DFT results

* H-terminated Si(100)-(2×1) (one H per dimer atom), one impact of a neutral 25 eV Kr atom, incident along the normal, on a line that passes 1.92 Å from Si 1.2 Å below the top and 0.14 Å from Si 2.5 Å below the top, slab at 0 K, depths below the host's highest atom, negative above it: r²SCAN molecular dynamics (remark: one trajectory, not a mean) projectile kinetic energy Ek at time 1.3 fs 25.02 eV, projectile kinetic energy Ek at time 9.8 fs 24.96 eV, projectile kinetic energy Ek at time 18.4 fs 24.77 eV, projectile kinetic energy Ek at time 27.1 fs 24.16 eV, projectile kinetic energy Ek at time 35.9 fs 22.17 eV, projectile kinetic energy Ek at time 45.4 fs 17.01 eV
* fluorinated m-HfO2(-111) (18.3 F/nm²), one impact of a neutral 25 eV F atom, incident along the normal, aimed at a point 0.1 Å from the highest Hf atom, on a line that passes 0.54 Å from F 1.8 Å above the top and 0.10 Å from Hf at the top, slab at 0 K, depths below the host's highest atom, negative above it: r²SCAN molecular dynamics (remark: one trajectory, not a mean) projectile kinetic energy Ek at time 25.7 fs 9.41 eV, projectile kinetic energy Ek at time 33.2 fs 6.47 eV, projectile kinetic energy Ek at time 56.8 fs 1.99 eV, projectile kinetic energy Ek at time 114.6 fs 0.45 eV, projectile kinetic energy Ek at time 142.3 fs 0.54 eV, projectile kinetic energy Ek at time 225.9 fs 0.15 eV